Compound, Symmetry, Theory, Remark, Mixing energy relative to TiZn and HfZn in the P4/mmm structure [meV atom⁻¹]
ordered Hf₀.₅Ti₀.₅Zn, "P4/mmm, No. 123", DFT-LDA, doubtful: it includes the strain energy of another functional's geometry, 22.84